First-principles data

At the HSE06 level, a defect pair of a substitutional titanium impurity at the hafnium site and a substitutional zirconium impurity at the hafnium site (Ti_{Hf}–Zr_{Hf}) in ferroelectric orthorhombic HfO2 (charge +1, spin 1/2, about C1 symmetry, nucleus: Zr with 7 O at 2.01 to 2.51 Å, part of the defect, 4.68 Å from the atom with the most spin) (remark: a lower, rearranged state exists; the electron may be partly the host's own) shows an atomic spin population (Voronoi partitioning) of 0.001 electrons, a PAW-sphere p spin population of the atom of 0.001 electrons and a d-projected spin magnetization within the atom's PAW sphere of -0.001 electrons.
According to r2SCAN on HSE06 geometries, the rhodium interstitial (Rh_{i}) in 4H-SiC (space group P63mc) (4H polytype, charge 0, spin 1/2, about C1 symmetry, nucleus: Rh with 4 C at 1.96 to 2.21 Å and 6 Si at 2.14 to 2.57 Å, part of the defect, 1.96 Å from the atom with the most spin) has an atomic spin population (Voronoi partitioning) of 0.237 electrons.